rock-salt scandium monosulfide (space group Fm-3m, cubic) (compare: structure) was studied in LDA against the same structure relaxed again, where its LDA energy above the lower-energy polymorph in the trial report equals 19 meV/atom.